Simulation summary

formula & case & method & remark & energy relative to the bulk β (C2/m) phase and free H2O at 0 K [meV per cation] \\
\hline
a free-standing (010) film of 10 cation layers cut from β (C2/m) Ga2O3 & indexed on a 12.2 × 3.0 × 5.8 Å cell, with 4 H2O taken up on each face per 69 Å² cell & r2SCAN on r2SCAN+rVV10 geometries & not checked against measurements & 7.6 \\